Simulation summary

- NiB (Cmcm), B-site C (CB), 8.33% C: DFT-r2SCAN electronic DOS in a window of about ±0.4 eV centered on the Fermi energy 0.334 states/eV per atom